First-principles data

1. the reaction cyclo[CCCH(O)CHCHCH]* → CHCHCHCCCHO* on Ru(10-11): r2SCAN+rVV10//rev-vdW-DF2 (remark: not checked against measurements) ΔE$_{rxn}$ (species adsorbed separately) -0.77 eV